Computed values

Compound	Method	⟨q_Bader⟩(Li) [e]	⟨q_Bader⟩(La) [e]	⟨q_Bader⟩(Mo) [e]	⟨q_Bader⟩(O) [e]
double perovskite LiLa2MoO6	r2SCAN+U	0.91	2.16	2.59	-1.30